Computed values

Compound & Symmetry & Case & Theory & Remark & Result \\
\hline
Sr4AsS2 & Cmcm & - & r2SCAN+rVV10 & - & formation energy from the elements -1.8 eV/atom \\
Li3SrMnN3 & R-3, #148 & - & r2SCAN + spin-orbit coupling & - & magneto-crystalline anisotropy energy density K_MCA 0.094 MJ/m³; magnetic anisotropy ΔE 0.055 meV per magnetic atom \\
BaSr2Al2 & Cmc21, #36 & - & r2SCAN+rVV10 & - & ρλ along the worst axis 137 ×10⁻¹⁶ Ω m² \\
interface between a-Ba0.6Al0.4O1.2 and InGaAs2 & - & - & r2SCAN with hybrid band edges & a learned potential made the glass; this method failed its lab check & valence band offset E_v(InGaAs2) − E_v(Ba0.6Al0.4O1.2) 1.972 eV \\
Zn4OS3 & P-43m & - & r2SCAN & signs depend on the cell's orientation & ionic contribution to the Pockels coefficient r41 0.05 pm/V \\
Rb8Br3Cl4 & C2/m, #12 & - & r2SCAN+rVV10 shifted to the HSE06 gap & - & theoretical absorption threshold measured from the band-gap energy 0.24 eV; absorption threshold for vertical transitions at α = 10 μm⁻¹ 0.97 eV; direct absorption coefficient at 589 nm 9.0 per μm; ideal PCE at 0.5 μm absorber thickness (direct transitions only) 9.9 % \\
Ir3Ge7(100)/tetragonal YSi2(001) interface & - & - & r2SCAN+rVV10 & the work of separation and contact potential missed their lab checks & work of separation 2.00 J/m²; work function difference (Ir3Ge7 minus YSi2) -0.15 eV \\
Hf3GeO8 & I-42m, #121 & Ge antisite on the Hf site, 4d site at (0, 0.5, 0.25), at the chemical potential limit giving the lowest defect formation energy & r2SCAN with HSE06 band edges & further charges may be stable & defect formation energy E^f for a mid-gap Fermi level 0.31 eV \\
amorphous Ge34Sb34Te32 & - & - & r2SCAN with HSE06's shift & a learned potential made the glass; this method failed a lab check: Tauc gap, between like materials & theoretical optical gap E_opt from Tauc extrapolation 0.363 eV \\
MgHf2O5 & Cmcm & F on O's site, site 8f at 0 0.05 0.11, in the growth that favours it most & r2SCAN with HSE06 band edges & - & formation energy in the 0 charge state with the Fermi level at the valence band maximum 1.46 eV \\
Sc6MnBi2 & P-62m, #189 & - & r2SCAN & - & magnetic moment per atom 0.1 Bohr magnetons per atom \\
bismuth diselenide (BiSe2) & C2/m, #12 & Bi vacancy, under the most favorable growth conditions for the defect & r2SCAN+rVV10 with HSE06 band edges & further charges may be stable & formation energy in the -3 charge state with the Fermi level at the valence band maximum 2.89 eV \\
Fe(110)/rhombohedral GeTe(11-20) contact & - & - & r2SCAN+rVV10 with HSE06 band edges & this method failed a lab check: a barrier's change between two metals on one substrate & p-type barrier height -0.12 eV \\
BaTe4O9 & C2/c, #15 & O-site C, Wyckoff site 8f, x = 0.01, y = 0.5, z = 0.06, optimal growth conditions for forming this defect & r2SCAN with HSE06 band edges & further charges may be stable & formation energy in the +3 charge state with the Fermi level at the valence band maximum 0.17 eV; formation energy in the +2 charge state with the Fermi level at the valence band maximum 1.51 eV \\
film of Ti2Ga3 on InGaP2(110) & - & - & r2SCAN & - & specific interfacial energy 0.62 J/m² \\
Ag7Au3Sb & P3m1 & - & r2SCAN & - & zz component of the Au electric-field-gradient tensor in its principal axis system 12.2 ×10²¹ V/m²; Au-site field-gradient asymmetry parameter 0.74; Au NQCC (absolute value) 161 MHz; highest ν_NQR(Au) 87.6 MHz \\
KP & P212121 & - & r2SCAN+rVV10 & - & u_rms(K) along a at 298 K 0.146 Å; rms displacement of K along the b axis at 298 K 0.186 Å; √⟨u_c²⟩ of K at 298 K 0.155 Å; u_rms(P) along a at 298 K 0.121 Å; rms displacement of P along the b axis at 298 K 0.132 Å; √⟨u_c²⟩ of P at 298 K 0.122 Å \\
Ni9IrGa2 & P4/mmm, #123 & 193Ir Mössbauer effect & r2SCAN & - & Ir quadrupole splitting -0.31 mm/s; zz component of the Ir electric-field-gradient tensor in its principal axis system -2.00 ×10²¹ V/m²; Ir-site field-gradient asymmetry parameter 0.00 \\
SrAgAu2Ga2 & P-3m1, #164 & - & r2SCAN & - & zz component of the Au electric-field-gradient tensor in its principal axis system 9.91 ×10²¹ V/m²; Au-site field-gradient asymmetry parameter 0.00; Au NQCC (absolute value) 131 MHz; highest ν_NQR(Au) 65.5 MHz \\
Sc2O2Se & P63/mmc, #194 & - & HSE06 + spin-orbit coupling & - & relaxation-time-normalized electrical conductivity of the undoped crystal parallel to the a axis at 900 K 2.8e-05 ×10¹⁸ per Ω m s; intrinsic σ/τ along c at 900 K 8.5e-06 ×10¹⁸ per Ω m s \\
Y4Ga2O9 & P21/c, #14 & interstitial Ga, under the most favorable growth conditions for the defect & r2SCAN with HSE06 band edges & further charges may be stable & defect formation energy E^f for a mid-gap Fermi level 0.35 eV \\
MnAl3 & Pnma, #62 & - & r2SCAN & - & μ_0M 0.54 T; DOS spin polarization at E_F 2 % \\
RbY6C2Br12 & P-1, #2 & - & r2SCAN+rVV10 & - & ΔE to next VB (same spin) 0.79 eV \\
Mn2Pd9In & P4/mmm, #123 & - & r2SCAN + spin-orbit coupling & - & orbital magnetic moment of manganese with spins along c 0.014 μB; orbital moment of Mn for a-axis magnetisation 0.014 μB \\